gallium monoarsenide, Pb$_\text{Ga}$ center, charge +1 by GGA-PBEsol (remark: from a small supercell, whose images affect the defect strongly) -> nearest-neighbor Pb–As distance (4 As atoms) 2.67 Å, stretching force constant between lead and each of its 4 nearest arsenic atoms 6.3 eV/Å²